We ran mBEEF on a (001)-oriented slab of HfVO₄ (thickness ≈ 10 Å, indexed as {110} in the underlying tetragonal cell, S substituted for the outermost O) (remark: doubtful: the k-mesh, or the interpolation on it, may be too coarse) and found that its net magnetic moment μ is 0.20 μ_B/atom.
When the (110) surface of La6CN2 (space group P-1) (12.4 Å film) is calculated with DFT-PBEsol, the average nearest-neighbor distance ⟨d_NN⟩ is 2.442 angstrom, the film thickness measured between the outermost atomic centers is 10.45 angstrom and the separation of the closest pair of atoms is 2.325 angstrom.
We ran rVV10 on GeSiS3 (space group P21/c) and found that its bulk modulus K is 24 GPa.
When the (101) surface of NbRh (space group P4/mmm) (9.1 Å film) is calculated with HSE12s+SOC (remark: doubtful: it includes the strain energy of another functional's geometry), the surface energy per unit area is 2.48 J/m².
When a neutral Ga vacancy in Sc3GaO6 (space group Cmc21) (40-atom cell, from the pure elements) is calculated with hybrid DFT (HSE06), the defect formation energy is 8.88 eV.
When CaAuGa (space group C2/m, No. 12) is calculated with DFT-PBEsol, the ΔE_f is -0.70 eV/atom.
We ran DFT-PBEsol on the (100) surface of NaCuZrTe₃ (space group Pnma, No. 62) (film 7.4 angstroms in thickness) and found that its E_vac − E_F is 3.37 eV.
We ran HISS on Hf₃Zr₃GaSb₂ (space group P6̄2m, No. 189) and found that its cell volume per atom is 21.3 Å³ per atom.
When Au on the Zn site in kesterite Cu₂ZnGeS₄ (space group I4̄, No. 82) (1 out of 4) is calculated with DFT (r2SCAN), the lattice parameter a is 5.304 angstrom, the lattice constant c is 10.64 angstrom, the mean distance between the dopant and its 4 nearest neighbours is 2.444 angstrom and the volume change per atom is 0.942 %.
When the (110) surface of Ti₃MoRu₂ (space group P4/mmm, No. 123) (film 8.7 angstroms in thickness) is calculated with r²SCAN+SOC, the surface energy per unit area is 2.67 J/m².
We ran rVV10 on Zr₂Se₃Te (space group C2/m, No. 12) and found that its ΔE_f is -1.19 eV/atom.
When Ge2Si (space group I41/amd) is calculated with HSE06@PBE, the computed bandgap energy is 1.02 eV.